First-principles data

formula & symmetry & method & energy of formation [eV/atom] \\
\hline
Mg2HgS2Te & I-4m2 & DFT (r2SCAN) & -0.96 \\
K2HfBr5I & I4mm & r2SCAN+rVV10 & -1.94 \\